- a-InGaZnO (In:Ga:Zn = 1:4:1), Ga atom (bonded to 4 O at 1.79 to 1.89 Å), melt-quench model no. 6, without defects: r²SCAN with semicore states (remark: such values missed their lab check; a learned potential made the glass) quadrupole coupling C_Q of ⁷¹Ga -21.8 MHz
- a-GaZnO (Ga:Zn = 1:5), Ga atom (with a share of the trapped electrons; neighbours O at 1.88, 1.90 and 1.91 Å; nearest metal Ga at 2.55 Å; 1.47 Å from the defect) at an O vacancy (charge 0; the missing O was bonded to 2 Ga and 1 Zn; nearest metals Ga at 1.5 Å, Ga at 1.5 Å, Zn at 2.1 Å, Zn at 3.0 Å and Zn at 3.4 Å): HSE06 on r²SCAN geometries (remark: such values missed their lab check; a learned potential made the glass) quadrupole coupling C_Q of ⁷¹Ga -14.3 MHz, field-gradient asymmetry η 0.79
- amorphous Ga-Zn oxide (Ga:Zn = 5:1), Ga atom (bonded to 4 O; 3.54 Å from the defect) at an O vacancy holding two H (charge 0; as two H on metals; the missing O was bonded to 3 Ga; nearest metals Ga at 1.7 Å, Ga at 1.9 Å, Ga at 2.3 Å, Ga at 3.3 Å and Ga at 3.4 Å): LAK on r²SCAN geometries (remark: such values missed their lab check; a learned potential made the glass) quadrupole coupling C_Q of ⁷¹Ga 12.8 MHz
- a-GaZnO (Ga:Zn = 2:1), Ga atom (bonded to 4 O; 3.98 Å from the defect) at an O vacancy (charge +2; the missing O was bonded to 2 Ga and 2 Zn; nearest metals Ga at 2.1 Å, Ga at 2.3 Å, Zn at 2.4 Å, Zn at 2.7 Å and Ga at 3.6 Å): LAK on r²SCAN geometries (remark: such values missed their lab check; a learned potential made the glass; the sign means little, as η is near 1) quadrupole coupling C_Q of ⁷¹Ga 17.7 MHz
- a-GaZnO (Ga:Zn = 1:1), Ga atom (bonded to 4 O; 3.78 Å from the defect) at interstitial H (charge -1; as a hydroxyl; nearest metals Zn at 2.4 Å, Ga at 2.4 Å, Zn at 2.4 Å, Zn at 2.6 Å and Ga at 3.2 Å): r2SCAN meta-GGA (remark: such values missed their lab check; a learned potential made the glass; metals trap two of the electrons; includes a lasting rearrangement of the glass) quadrupole coupling C_Q of ⁷¹Ga -13.9 MHz, field-gradient asymmetry η 0.34
- a-InGaO (In:Ga = 1:2), Ga atom (bonded to 5 O at 1.82 to 2.00 Å), melt-quench model no. 5, without defects: r²SCAN with semicore states (remark: such values missed their lab check; a learned potential made the glass) quadrupole coupling C_Q of ⁷¹Ga -8.6 MHz
- a-InGaO (In:Ga = 2:1), Ga atom (bonded to 5 O at 1.84 to 2.05 Å), melt-quench model no. 4, without defects: r²SCAN with semicore states (remark: such values missed their lab check; a learned potential made the glass) quadrupole coupling C_Q of ⁷¹Ga 16.6 MHz
- a-InGaZnO (In:Ga:Zn = 2:3:1), Ga atom (bonded to 4 O; 3.36 Å from the defect) at an O vacancy (charge +2; the missing O was bonded to 1 In and 2 Ga; nearest metals Ga at 2.4 Å, In at 2.5 Å, Ga at 3.4 Å, In at 3.4 Å and Ga at 3.4 Å): HSE06 on r²SCAN geometries (remark: such values missed their lab check; a learned potential made the glass; includes a lasting rearrangement of the glass) quadrupole coupling C_Q of ⁷¹Ga 16.5 MHz
- amorphous InGaZnO4 (cooled at 3 K/ps), Ga atom (bonded to 4 O; 3.43 Å from the defect) at an O vacancy holding one H (charge -1; as H on metal; the missing O was bonded to 2 In and 2 Zn; nearest metals In at 1.7 Å, Zn at 1.9 Å, In at 2.1 Å, Zn at 2.4 Å and Ga at 3.4 Å): LAK on r²SCAN geometries (remark: such values missed their lab check; a learned potential made the glass; it may ionize in a larger cell; metals trap two of the electrons, and in HSE06 such forms are almost never as stable as charge +1) quadrupole coupling C_Q of ⁷¹Ga -17.6 MHz
- a-InGaZnO (In:Ga:Zn = 3:2:1), Ga atom (bonded to 4 O; 3.91 Å from the defect) at interstitial H (charge -1; as H on metal; nearest metals In at 1.8 Å, In at 1.9 Å, Ga at 2.9 Å, Ga at 3.0 Å and Ga at 3.1 Å): r2SCAN meta-GGA (remark: such values missed their lab check; a learned potential made the glass; usually not the lowest form at this charge; includes a lasting rearrangement of the glass) quadrupole coupling C_Q of ⁷¹Ga 32.0 MHz, field-gradient asymmetry η 0.29
- a-InGaZnO (In:Ga:Zn = 2:1:3), Ga atom (bonded to 4 O; 3.51 Å from the defect) at an O vacancy (charge +2; the missing O was bonded to 2 In and 2 Zn; nearest metals In at 2.3 Å, In at 2.6 Å, Zn at 2.7 Å, Zn at 3.0 Å and Zn at 3.1 Å): HSE06 on r²SCAN geometries (remark: such values missed their lab check; a learned potential made the glass) quadrupole coupling C_Q of ⁷¹Ga -7.5 MHz
- amorphous Ga2O3, Ga atom (bonded to 4 O; to 5 O without the defect; 1.98 Å from the defect) at an O vacancy (charge +2; the missing O was bonded to 4 Ga; nearest metals Ga at 2.0 Å, Ga at 2.1 Å, Ga at 2.5 Å, Ga at 2.7 Å and Ga at 3.1 Å): LAK on r²SCAN geometries (remark: such values missed their lab check; a learned potential made the glass) quadrupole coupling C_Q of ⁷¹Ga -22.8 MHz